At the HSE06 level, wurtzite GaN alloyed with Lu at 41.7% of the cation sites (relaxed lattice parameters and positions (zero stress), one Ga₂₈Lu₂₀N₄₈ SQS, no configurational averaging) (remark: not checked against measurements) shows a kt^2 of 13.0 %.
At the HSE06 level, wurtzite AlN with Ca on 4.17% of the cation sites and V on 2.08% of the cation sites (stress-free, one quasi-random Al45Ca2VN48 cell) (remark: the same calculation in r2SCAN+rVV10 missed its lab check) shows a kt^2 of 7.4 %.
At the LDA level, wurtzite ZnO alloyed with Ca at 4.17% of the cation sites (relaxed lattice parameters and positions (zero stress), one Zn₄₆Ca₂O₄₈ SQS, no configurational averaging) (remark: not checked against measurements) shows a kt^2 of 8.7 %.
At the HSE06 level, wurtzite GaN alloyed with Sr and Zr at 25% and 25% of the cation sites, respectively (relaxed lattice parameters and positions (zero stress), one Ga₂₄Sr₁₂Zr₁₂N₄₈ SQS, no configurational averaging) (remark: not checked against measurements) shows a kt^2 of 11.8 %.
According to HSE06, wurtzite ZnO with Na on 16.7% of the cation sites and Ga on 16.7% of the cation sites (stress-free, one quasi-random Zn32Na8Ga8O48 cell) (remark: not checked against measurements) has a kt^2 of 7.0 %.
According to r²SCAN+rVV10, wurtzite GaN alloyed with Er at 4.17% of the cation sites (relaxed lattice parameters and positions (zero stress), one Ga₄₆Er₂N₄₈ SQS, no configurational averaging) (remark: not checked against measurements) has a kt^2 of 2.2 %.
At the LDA level, wurtzite Al₀.₈₃Sc₀.₁₇N alloyed with La at 2.08% of the cation sites (relaxed lattice parameters and positions (zero stress), one Al₃₉Sc₈LaN₄₈ SQS, no configurational averaging) (remark: the same calculation in r2SCAN+rVV10 missed its lab check) shows a kt^2 of 14.4 %.
According to PBEsol, wurtzite AlN alloyed with Zn and Si at 12.5% and 12.5% of the cation sites, respectively (relaxed lattice parameters and positions (zero stress), one Al₃₆Zn₆Si₆N₄₈ SQS, no configurational averaging) (remark: the same calculation in r2SCAN+rVV10 missed its lab check) has a kt^2 of 5.3 %.
At the r²SCAN+rVV10 level, Ca,O-codoped wurtzite AlN with 2.08% of the cation sites occupied by Ca and 2.08% of the anion sites by O (relaxed lattice parameters and positions (zero stress), one Al₄₇CaN₄₇O SQS, no configurational averaging) (remark: this method missed its lab check) shows a kt^2 of 7.4 %.
According to PBEsol, wurtzite GaN with Gd on 8.33% of the cation sites ((0001) film at -1% biaxial strain, one quasi-random Ga44Gd4N48 cell) (remark: not checked against measurements) has a kt^2 of 2.0 %.
At the HSE06 level, wurtzite AlN alloyed with Mg and W at 37.5% and 12.5% of the cation sites, respectively (relaxed lattice parameters and positions (zero stress), one Al₂₄Mg₁₈W₆N₄₈ SQS, no configurational averaging) (remark: the same calculation in r2SCAN+rVV10 missed its lab check) shows a kt^2 of 19.6 %.
At the LDA level, Zn,O-codoped wurtzite AlN with 2.08% of the cation sites occupied by Zn and 2.08% of the anion sites by O (relaxed lattice parameters and positions (zero stress), one Al₄₇ZnN₄₇O SQS, no configurational averaging) (remark: the same calculation in r2SCAN+rVV10 missed its lab check) shows a kt^2 of 7.9 %.
According to LDA, Y-doped wurtzite AlN (25% of cations replaced), dopants in full columns along [0001] (Al₃₆Y₁₂N₄₈ supercell, zero stress) (remark: the same calculation in r2SCAN+rVV10 missed its lab check) has a kt^2 of 11.8 %.
At the LDA level, wurtzite ZnO alloyed with Li and Al at 25% and 25% of the cation sites, respectively (relaxed lattice parameters and positions (zero stress), one Zn₂₄Li₁₂Al₁₂O₄₈ SQS, no configurational averaging) (remark: not checked against measurements) shows a kt^2 of 11.5 %.
At the PBEsol level, wurtzite-type AlN ((0001) layer biaxially strained by 0%) (remark: the same calculation in r2SCAN+rVV10 missed its lab check) shows a kt^2 of 7.6 %.
At the PBEsol level, wurtzite GaN alloyed with Mg and Hf at 8.33% and 8.33% of the cation sites, respectively ((0001) film, -2% epitaxial strain, one Ga₄₀Mg₄Hf₄N₄₈ SQS supercell) (remark: not checked against measurements) shows a kt^2 of 2.0 %.